First-principles data

## BiGeTaO6 [C2]
r2SCAN+rVV10 results
mean atomic volume: 11.7 Å³/atom

## PbSO<sub>4</sub> [Cmcm, #63]
GGA-PBE results
density: 5.28 g cm⁻³
formation energy ΔE<sub>cp</sub> relative to the most competing phases: -130 meV atom⁻¹
cohesive energy: 4.53 eV per atom
experimental value: PbSO4 (Pnma): cohesive energy = 2390.4 kJ/mol, or 4.1291 eV per atom (298.15 K, atomisation enthalpy at 298 K); PbSO4 (anglesite, Pnma): density = 6.2 g/cm³

## TlCu4S3 [P4/mmm]
r2SCAN+rVV10 results
density: 6.73 g cm⁻³
formation energy ΔE<sub>cp</sub> relative to the most competing phases: 5 meV atom⁻¹
cohesive energy: 3.81 eV per atom
density of states at the Fermi level: 0.44 per eV per atom

## TiV2C3 [P63/mmc]
r²SCAN results
formation energy from the elements: -0.65 eV per atom